First-principles data

DFT-PBEsol gives BaO6SbV [#149] a hole effective mass (harmonic mean over directions) of 1.887 mₑ, a modulus of rigidity (Hill average) of 35.64 GPa, an isotropic Young's modulus in the Voigt–Reuss–Hill (VRH) scheme of 94.97 GPa, a C11 of 200.2 GPa and a C12 of 112.1 GPa.
DFT (r2SCAN) predicts that aluminum arsenate [#65] has a hole effective mass (harmonic mean over directions) of 1.278 mₑ.
revTPSS predicts that Hf2SnPbO8 [C2] (remark: doubtful) has a hole effective mass (harmonic mean over directions) of 2.586 mₑ.
DFT (r2SCAN) gives Fr2Se3 [Cmc21] a hole effective mass (harmonic mean over directions) of 2.641 mₑ.
DFT-PBEsol predicts that CsKNa2S2 [P4mm] has a hole effective mass (harmonic mean over directions) of 1.290 mₑ, a modulus of rigidity (Hill average) of 10.62 GPa, an isotropic Young's modulus in the Voigt–Reuss–Hill (VRH) scheme of 27.75 GPa, a C11 of 44.48 GPa and a C12 of 7.87 GPa.
AM05 gives Cs2BaSrF6 [Fm-3m] (remark: doubtful) a hole effective mass (harmonic mean over directions) of 1.428 mₑ.
DFT (r2SCAN) gives O9Sc4Sr3 [#166] a hole effective mass (harmonic mean over directions) of 1.284 mₑ and a maximum phonon frequency at Γ (simulation cell) of 776.1 1/cm.
rMGGAC gives As2OS2 [#1] a hole effective mass (harmonic mean over directions) of 0.579 mₑ.
DFT (r2SCAN) gives Ag2GaLuSe4 [#82] a hole effective mass (harmonic mean over directions) of 2.110 mₑ.
r2SCAN+rVV10 predicts that Pb3SnTe4 [#166] (remark: doubtful) has a hole effective mass (harmonic mean over directions) of 0.105 mₑ.
DFT-PBEsol gives lithium metathiogermanate [#9] (remark: doubtful) a hole effective mass (harmonic mean over directions) of 0.768 mₑ.
DFT (r2SCAN) predicts that LaO8TaTi2 [#119] (remark: doubtful) has a hole effective mass (harmonic mean over directions) of 1.279 mₑ.
DFT (r2SCAN) predicts that ordered Na2AuP0.5As0.5 [#38] has a hole effective mass (harmonic mean over directions) of 0.436 mₑ.
SCAN+rVV10 gives ordered Ba0.25Sr0.5Ca0.25O [#65] a hole effective mass (harmonic mean over directions) of 1.087 mₑ and a mixing energy relative to BaSr3O4 and BaCa3O4 in the Cmmm structure of -3.562 meV per atom.
DFT-PBEsol gives Mg2LiInS4 [I-42m] a hole effective mass (harmonic mean over directions) of 0.631 mₑ, a modulus of rigidity (Hill average) of 17.02 GPa, an isotropic Young's modulus in the Voigt–Reuss–Hill (VRH) scheme of 45.60 GPa, a C11 of 58.56 GPa and a C12 of 39.78 GPa.
N12 gives CsLiS2Sn [#12] a hole effective mass (harmonic mean over directions) of 1.582 mₑ.